Computed values

| compound | case | method | remark | solution energy (from the free gas, negative if bound) [eV] |
|---|---|---|---|---|
| a-SiCN:H with 39 at.% H (modeled as Si$_{36}$N$_{22}$C$_{28}$H$_{54}$) | one NH3 molecule, deepest energy well in a single cell, centered 2 Å from the closest atom of the undisturbed matrix, with a closest contact of 1.90 Å between N and H | r²SCAN on r²SCAN+rVV10 geometries | not checked against measurements; the glass is a bond-switching model | -0.38 |